C₁₆H₃₆I₈N₄O₄Pb₃ (P-1, triclinic) | r2SCAN+rVV10 | electrons per atom (filled shells, N 2p): 2.9 | band centre from the valence band top (filled shells, N 2p): -6.14 eV | electrons per atom (filled shells, H 1s): 0.6 | band centre from the valence band top (filled shells, H 1s): -5.86 eV | electrons per atom (filled shells, Pb 6s): 2.0 | band centre from the valence band top (filled shells, Pb 6s): -6.73 eV
silver arsenide Ag₅As (Cmmm, orthorhombic) | r2SCAN meta-GGA | electrons per atom (filled shells, Ag 4d): 9.9 | band centre from the Fermi level (filled shells, Ag 4d): -4.68 eV | electrons per atom (filled shells, As 4s): 1.9 | band centre from the Fermi level (filled shells, As 4s): -10.74 eV | electrons per atom (filled shells, As 4p): 4.0 | band centre from the Fermi level (filled shells, As 4p): -3.22 eV
tungsten aluminum germanide W₂Al₃Ge (P1, triclinic) | r2SCAN meta-GGA | electrons per atom (filled shells, W 5d): 5.3 | band centre from the Fermi level (filled shells, W 5d): -2.44 eV | electrons per atom (filled shells, Al 3p): 2.1 | band centre from the Fermi level (filled shells, Al 3p): -4.02 eV | electrons per atom (filled shells, Ge 4s): 1.2 | band centre from the Fermi level (filled shells, Ge 4s): -9.08 eV
Ca₃Cu₄Sn₄ intermetallic (C2/m, monoclinic) | r2SCAN meta-GGA | electrons per atom (filled shells, Cu 3d): 9.8 | band centre from the Fermi level (filled shells, Cu 3d): -3.16 eV | electrons per atom (filled shells, Sn 5s): 1.6 | band centre from the Fermi level (filled shells, Sn 5s): -7.54 eV | electrons per atom (filled shells, Sn 5p): 3.6 | band centre from the Fermi level (filled shells, Sn 5p): -2.44 eV